Computed values

Compound, System, Functional, Remark, Reaction energy of ligand uptake [eV]
F-terminated m-ZrO2(-111) (18.0 F nm⁻²), "reaction Zr* + CH3CN(g) → Zr(CH3CN)* at a top Zr atom (originally bonded to 6 F; already out on the surface, 6.4 Å from its lattice site), reconstructed surface, 1.33 nm² cell", ωB97M-V//r2SCAN+rVV10, "not checked against measurements; includes a rearrangement of the surface; the surface has many rebuilt forms, and lower ones may exist; the surface is metastable, as it has a lower form", -1.54